Computed values

Task: estimate the r²SCAN+rVV10 shifted to the HSE06 gap result for Rb<sub>2</sub>Na<sub>2</sub>BaSb<sub>2</sub> (R-3m).
Answer: long-wavelength limit of the optical refractive index n<sub>∞</sub> 2.74, ion-clamped dielectric constant 7.48, index of refraction at 589 nm 3.00, long-wavelength refractive-index anisotropy 0.045, birefringence (λ = 589 nm) 0.241 and threshold energy for direct absorption of 1 per micrometer 1.47 eV

Task: estimate the DFT (r2SCAN) result for Y<sub>2</sub>NiAu (P2<sub>1</sub>/m).
Answer: 400–700 nm absorption cross section per volume of a sphere in water in the small-particle limit 23 μm²/μm³ and 700–1350 nm absorption cross section per volume of a sphere in water in the small-particle limit 6.1 μm²/μm³

Task: estimate the DFT (r2SCAN) result for CaRuB<sub>4</sub> (Pbam).
Answer: mean Bader basin volume V<sub>Bader</sub> of Ca 10.8 Å³, mean Bader basin volume V<sub>Bader</sub> of Ru 14.2 Å³ and mean Bader basin volume V<sub>Bader</sub> of B 8.9 Å³

Task: estimate the DFT (r2SCAN) result for NiAuAl<sub>4</sub> (P4/mmm) (remark: metallic, and in good metals electrons carry most of the heat).
Answer: Pugh ratio (K/G) 2.24, longitudinal sound velocity v<sub>L</sub> 5.57 km/s, transverse sound velocity 2.95 km/s, Debye-averaged speed of sound 3.30 km/s, θ<sub>D</sub> 385 K and minimum lattice thermal conductivity 0.98 W m⁻¹ K⁻¹